Formula  Space group  Case  Theory  Result
zinc orthotellurate  R3  -  MACE-MPA-0 (machine-learned potential)  lowest ω_opt(Γ) (< 0 if imaginary) 94.08 1/cm
ordered ZnS₀.₅Se₀.₅  P3m1  biaxially strained by -0.8% in the (0001) plane  DFT-r2SCAN  m_e* 0.16 m₀
NiV₃Zr₂  R3̄m  -  DFT-PBEsol  ΔE_f -0.1 eV/atom
KCsGe₂Cl₆  P4/mmm  -  DFT-PBEsol  m_e* 0.12 m₀